Simulation summary

compound	symmetry	method	density [g/cm³]	energy above competing phases [meV/atom]	cohesive energy [eV/atom]	states at Fermi level [per eV per atom]
TiNbC2	R-3m	r2SCAN	6.39	0	7.43	0.30